Computed values

formula, system, theory, remark, result
vacant Ge site near the interface between a SiO2 layer and the underlying Si0.75Ge0.25(001) held at the in-plane lattice constant of Si, "2.1 Å deep in Si0.75Ge0.25 from interface 1, site coordinated by 1 Ge and 3 Si", HISS, one site in one model; a metastable level in HSE06; the defect moves or rebonds away from this site; includes a wider rearrangement of the stack; a lower state of another sort isn't counted; the same calculation in HSE06 missed its lab check, "ε(0/-1) − E_VBM, Si0.75Ge0.25 1.09 eV"
P on Si's site with added H near the interface of HfO2/SiO2 on Si0.75Ge0.25(001) strained to Si, "3.1 Å into the Si0.75Ge0.25 from interface 1, its upper (001) face against SiO2", TASK, one site in one model; one charge is only metastable; the passivant doesn't stay bonded at the defect; its depth differs with its charge; the same calculation in HSE06 missed its lab check, "ε(+2/+1) − E_VBM, Si0.75Ge0.25 -0.07 eV; ε(+1/0) − E_VBM, Si0.75Ge0.25 -0.75 eV"